Crystal & Symmetry & Method & Intraband plasma frequency ω$_{p}$ (E ∥ ab) [eV] & Drude ħω_p (c-axis component) [eV] & Direction-averaged ρλ [10⁻¹⁶ Ω m²] & ab-plane ρ × λ [10⁻¹⁶ Ω m²] & ρ$_{0λ}$ along c [10⁻¹⁶ Ω m²] & Polycrystalline Poisson's ratio ν (Hill average) \\
\hline
CoPtAl2 & P4/mmm & PBEsol & 6.241 & 5.112 & 10.97 & 9.891 & 14.04 & 0.342 \\